Simulation summary

- AlHf₃N₂ in P6₃/mmc: r²SCAN formation energy -1.4 eV per atom
- HgSi2O4 in Imma: GGA-PBE formation energy -2.3 eV per atom
- GaAlB in P3̄m1: r²SCAN formation energy 0.1 eV per atom
- KNO in C2/m: HSE06+D3 formation energy -0.9 eV per atom